{"formula": "SrCaIn2Sn8 intermetallic", "sg": "C2/m", "xc": "DFT-PBEsol", "mean nearest-neighbour (NN) distance of strontium for a coordination number of 14 [angstrom]": 3.573, "mean nearest-neighbour (NN) distance of calcium for a coordination number of 14 [angstrom]": 3.560}